First-principles data

compound; symmetry; system; functional; result
CdI2-type PdTe2; -; In atom occupying a Pd lattice site (In_Pd), 1-in-9 replacement; rMS-RPBEl; N(E) within ~0.4 eV of E_F 0.495 states/eV per atom
TiSn2PtS8; P2/m; neutral S antisite on the Sn site (S_Sn) (site 1 of 2), 24-atom supercell; HSE06+D3(BJ); N(E) within ~0.4 eV of E_F 0.107 states/eV per atom
SrMg2Y; P4/mmm; -; PBEsol; N(E) within ~0.4 eV of E_F 0.964 states/eV per atom
Sc3CoAl5; Amm2; neutral Co interstitial (Co_i), 36-atom supercell; PBEsol; N(E) within ~0.4 eV of E_F 0.549 states/eV per atom
MoCuAl2; Cmmm; neutral N interstitial (N_i), 32-atom supercell; HSE06; N(E) within ~0.4 eV of E_F 0.270 states/eV per atom
TaW6Mo; P4/mmm; Nb atom occupying a Ta lattice site (Nb_Ta), 1-in-4 replacement; r²SCAN+SOC; N(E) within ~0.4 eV of E_F 0.370 states/eV per atom
Pt4CuAl7; R3m; -; r2SCAN; N(E) within ~0.4 eV of E_F 0.371 states/eV per atom
HfCrAlC; P-6m2; Sn atom occupying an Al lattice site (Sn_Al) (next to 6 Al and 6 Cr), 1-in-8 replacement; r2SCAN; "N(E) within ~0.4 eV of E_F 0.353 states/eV per atom; electron spin polarization in an energy window around E_F 15.20 %; total spin moment per cell 15.13 μB; largest on-site spin moment 2.013 μB"